ZrVO4 (space group P2/c) (spins alternating (001) planes) was studied in DFT (r2SCAN), where its lattice parameter along the a axis equals 4.866 Å, its b-axis lattice constant equals 5.157 Å, its c equals 5.024 Å, its crystal density equals 5.474 g cm⁻³ and its average nearest-neighbour interatomic distance equals 1.897 Å.
RuV2 (space group I4/mmm) was studied in DFT (PBEsol), where its elastic tensor component C13 equals 155.9 GPa, its elastic tensor component C33 equals 448.8 GPa, its elastic tensor component C44 equals 105.5 GPa, its polycrystalline Poisson's ratio ν (Hill average) equals 0.305, its vL (polycrystal) equals 6.872 km s⁻¹ and its vt (polycrystal) equals 3.639 km s⁻¹.
Within rev-vdW-DF2, P2S3 (space group P21/c) is found to have a volume per atom of 22.0 Å3/atom.
Within DFT-LDA, Ir2Ru3Sc6 (space group Immm) (remark: doubtful: it includes the strain energy of another functional's geometry) is found to have a formation enthalpy of -0.66 eV/atom.
Au5CoNi2 (space group I4/mmm) was studied in SOGGA, where its volume per atom equals 14.5 Å3/atom.
CaMnSb2 (space group P4/nmm) was studied in DFT (PBEsol), where its highest spin moment of any atom equals 3.440 Bohr magnetons.
C8H12O4 (space group P-1) was studied in DFT-LDA, where its calculated energy band gap equals 3.12 eV.
Within HSE06+D3(BJ), C4Cl3CoO4Ge (space group R3) (at 0.5 GPa) is found to have a lowest optical phonon frequency at Γ (imaginary shown as negative) of 59.30 cm⁻¹.
Within hybrid DFT (HSE06), ordered Mg0.4Zn0.6S0.4Se0.6 (space group Imm2) ((010)-plane biaxial strain: +2%) is found to have a longest Mg bond length in the first coordination shell of 2.584 Å and a strain component in the direction normal to (010) of -1.433 %.
Within G0W0+BSE, AgKO2 (space group Cmcm) is found to have a lowest direct exciton binding energy of 2.069 eV and an EX (lowest bright state) of 2.780 eV.
Within vdW-DF-C09, GeIn2O6Zn (space group R3) (remark: doubtful: it includes the strain energy of another functional's geometry) is found to have a formation enthalpy of -1.69 eV/atom.
C7Ge8Sn (space group P3m1) was studied in r2SCAN+rVV10, where its volume per atom equals 14.4 Å3/atom.
CdPbSe2 (space group C2/m) was studied in DFT (r2SCAN), where its average Cd-site bond length (6 nearest neighbors) equals 2.904 Å.
Within RS-DDH, HLaO (space group R-3m) is found to have a calculated minimum direct energy gap of 5.287 eV.
Within DFT (r2SCAN), FrCrF6 (space group R-3m) (spins alternating (10-10) planes) is found to have a crystal density of 4.478 g cm⁻³ and an average nearest-neighbour interatomic distance of 1.951 Å.
Cu4RhSc5 (space group P4/mmm) was studied in PET-OMAD-S (machine-learned potential), where its Hill shear modulus equals 42.15 GPa, its E_Hill equals 110.7 GPa, its elastic tensor component C11 equals 135.1 GPa, its elastic tensor component C12 equals 82.91 GPa, its elastic tensor component C13 equals 78.18 GPa and its elastic tensor component C33 equals 137.2 GPa.